First-principles data

Task: estimate the DFT (PBEsol) result for Ga2Al2P3As (P3m1) (remark: without LO-TO splitting).
Answer: highest phonon wavenumber at q = 0 (without LO–TO splitting) 441 1/cm

Task: estimate the PET-OMat-S (machine-learned potential) result for hexagonal NiPtV (No. 187) (remark: without LO-TO splitting).
Answer: highest phonon wavenumber at q = 0 (without LO–TO splitting) 266 1/cm